First-principles data

[hybrid DFT (HSE06)] CaLaFe2O6 (Pmn21), Sc substituting for La, 1 in 4 (remark: doubtful: the cell isn't fully relaxed): energy of substitution = 1.0 eV
[PET-OMAD-S (machine-learned potential)] AgCu2O4 (C2/c), Cd substituting for Cu, 1 in 8: energy of substitution = 0.3 eV
[r2SCAN+SOC] HfZr2Se3Te3, substitutional Br on the Te site (BrTe) (site 3 of 3) in a sheet, 1 of 9 replaced (remark: doubtful: it includes the strain energy of another functional's geometry): energy of substitution = -0.9 eV
[hybrid DFT (HSE06)] Zr3InN (Cmcm), O substituting for N, 1 in 6: energy of substitution = -1.3 eV
[mBEEF] tetragonal Mg4IrZn (I4/m), substitutional Ag on the Ir site (AgIr), 1 of 10 replaced (remark: doubtful: it includes the strain energy of another functional's geometry): energy of substitution = 0.9 eV
[DFT (r2SCAN)] L12 Pt3Sn (Pm-3m), substitutional In on the Pt site (InPt), 1 of 24 replaced: energy of substitution = 0.7 eV
[SCAN+rVV10] orthorhombic BaIrPdIn2 (Cmme), substitutional Pb on the In site (PbIn) (5-fold site), 1 of 12 replaced (remark: doubtful: it includes the strain energy of another functional's geometry): energy of substitution = 0.3 eV
[AM05] triclinic ordered PbS0.125Te0.875 (P-1), substitutional In on the Pb site (InPb) (site 2 of 4), 1 of 16 replaced (remark: doubtful: it includes the strain energy of another functional's geometry): energy of substitution = 0.5 eV
[DFT (r2SCAN)] monoclinic LuVO4 (lutetium orthovanadate) (C2/c), substitutional Re on the Lu site (Re_Lu), 1 of 4 replaced: energy of substitution = 9.1 eV
[DFT-PBEsol] hexagonal Zr3Nb2Sn3 (P63/mcm), substitutional Cd on the Sn site (CdSn), 1 of 12 replaced: energy of substitution = 1.4 eV
[hybrid DFT (HSE06)] monoclinic Sc3Bi2Se (C2/m), substitutional Pb on the Bi site (PbBi) (site 2 of 3), 1 of 12 replaced: energy of substitution = 0.4 eV
[DFT (LDA)] monoclinic Cu11Ga3 (Pm), substitutional Si on the Ga site (SiGa) (site 1 of 2), 1 of 6 replaced (remark: doubtful: it includes the strain energy of another functional's geometry): energy of substitution = 0.1 eV
[r2SCAN+rVV10] orthorhombic In2SnTeO8 (Cmmm), substitutional Al on the Sn site (AlSn), 1 of 4 replaced: energy of substitution = -0.9 eV
[SevenNet-0 (machine-learned potential)] trigonal W3MoS5Te3 (P3m1), substitutional Nb on the W site (NbW) (site 1 of 3), 1 of 9 replaced (remark: doubtful: it includes the strain energy of another functional's geometry): energy of substitution = -0.7 eV
[DFT (LDA)] monoclinic K2PbZrSe4 (P2/m), substitutional As on the Se site (AsSe) (6-fold site), 1 of 16 replaced (remark: doubtful: it includes the strain energy of another functional's geometry): energy of substitution = 1.8 eV
[DFT (LDA)] orthorhombic InGaAsSb (P2221), substitutional Se on the Sb site (SeSb), 1 of 8 replaced (remark: doubtful: it includes the strain energy of another functional's geometry): energy of substitution = -0.4 eV
[DFT (LDA)] In (I4/mmm), Bi substituting for In, 1 in 32 (remark: doubtful: it includes the strain energy of another functional's geometry): energy of substitution = 0.2 eV
[hybrid DFT (HSE06)] monoclinic Ti5NbCo6 (C2/m), substitutional Cu on the Co site (CuCo) (next to 5 Co, 2 Nb and 6 Ti), 1 of 12 replaced: energy of substitution = 0.5 eV
[DFT (LDA)] trigonal TiSn4S5Se5 (P3m1), substitutional Br on the Se site (BrSe) (site 3 of 5), 1 of 15 replaced (remark: doubtful: it includes the strain energy of another functional's geometry): energy of substitution = -0.6 eV
[DFT-PBEsol] cubic HfPtNi4 (F-43m), substitutional Co on the Pt site (CoPt), 1 of 4 replaced: energy of substitution = 1.6 eV
[r2SCAN+SOC] Y3Rh9Sn3Si2 (P-62m), Sc substituting for Y, 1 in 6 (remark: doubtful: it includes the strain energy of another functional's geometry): energy of substitution = 0.2 eV
[r2SCAN+SOC] orthorhombic Zr3Fe2Si3 (Cmcm), substitutional Sn on the Si site (SnSi) (next to 2 Fe and 7 Zr), 1 of 18 replaced (remark: doubtful: it includes the strain energy of another functional's geometry): energy of substitution = 1.2 eV
[GAM] tetragonal Zr5BN4 (I4/m), substitutional Ta on the Zr site (TaZr) (next to 1 B and 5 N), 1 of 15 replaced: energy of substitution = 1.4 eV
[vdW-DF-cx] tetragonal CuCo2Te4 (I41/amd), substitutional Br on the Te site (BrTe), 1 of 16 replaced (remark: doubtful: it includes the strain energy of another functional's geometry): energy of substitution = -0.2 eV
[DFT (LDA)] Cu3PS4 (Pmn21), Mn substituting for Cu (site 1 of 2), 1 in 12 (remark: doubtful: it includes the strain energy of another functional's geometry): energy of substitution = 1.1 eV
[PET-OMAD-S (machine-learned potential)] Nb3Ru (Pm-3n), Ta substituting for Nb, 1 in 24: energy of substitution = -0.1 eV
[r2SCAN+SOC] monoclinic WAl5 (C2/c), substitutional Hf on the W site (HfW), 1 of 6 replaced (remark: doubtful: it includes the strain energy of another functional's geometry): energy of substitution = -0.3 eV
[DFT-PBEsol] trigonal In3Au3PdSn2 (P3m1), substitutional Cd on the Sn site (CdSn) (10-fold site), 1 of 8 replaced (remark: doubtful): energy of substitution = 0.0 eV
[DFT-PBEsol] monoclinic Sc3Zn9Al2 (C2/m), substitutional Zr on the Sc site (ZrSc) (12-fold site), 1 of 6 replaced: energy of substitution = 0.3 eV
[DFT-PBEsol] rhombohedral Ta5NbN3 (R3), substitutional Ti on the Ta site (TiTa) (site 3 of 3), 1 of 20 replaced: energy of substitution = -1.1 eV
[r2SCAN+rVV10] Ge2Bi2Te5 (R3m), Sb substituting for Ge (site 2 of 2), 1 in 8: energy of substitution = 0.4 eV
[r2SCAN+SOC] Co2AsTe2, substitutional Sn on the As site (SnAs) in a sheet, 1 of 7 replaced (remark: doubtful: it includes the strain energy of another functional's geometry): energy of substitution = 0.7 eV